{"formula": "Rb2TaTe3O12", "sg": "R-3m", "xc": "DFT (r2SCAN)", "DOS(EF) (with SOC) [per eV per atom]": 0.15}